Simulation summary

| formula | symmetry | case | method | result | measured |
|---|---|---|---|---|---|
| AlAs | - | - | revPBE+D3(BJ) | calculated largest eigenvalue gap in the neighborhood of the Fermi level 1.555 eV; calculated HOMO-LUMO gap 1.555 eV | band gap 2.16 eV (approximate) |
| ordered Sn0.5Ge0.5Se2 | I-4 | aluminum substituting for tin (AlSn), Al doping level: 12.5% | PBE0 | calculated largest eigenvalue gap in the neighborhood of the Fermi level 1.850 eV; calculated HOMO-LUMO gap 0.777 eV; M_tot per cell 0.999 μB; maximum local spin moment 0.030 μB | - |